DFT results

compound  case  method  remark  result
a-InGaO (In:Ga = 3:1)  In atom (bonded to 5 O; 2.58 Å from the defect) at interstitial H (charge +1; as a hydroxyl; nearest metals Ga at 2.4 Å, In at 2.5 Å, Ga at 2.5 Å, In at 2.6 Å and In at 3.3 Å)  r²SCAN  not checked against measurements; a learned potential made the glass; without the cell's charged background, about 0.2 eV higher per unit of positive charge; with the core hole its sign may differ  In 1s binding energy shift without final-state effects, relative to the In average in the defect-free film -0.06 eV; defect-induced initial-state shift in the In 1s binding energy of the same atom 0.13 eV
freestanding (101)-oriented Hf0.5Zr0.5O2 thin film 8 cation layers thick, cut from the ferroelectric orthorhombic Pca2_1 phase  polar axis c, Hf and Zr in alternate planes, at -1.5% biaxial strain, bare, faces named by its polarization as cut  PBEsol on r²SCAN+rVV10 geometries  not checked against measurements  excess energy of the equally strained parent bulk over the zero-strain bulk monoclinic polymorph (P21/c) 70.5 meV per cation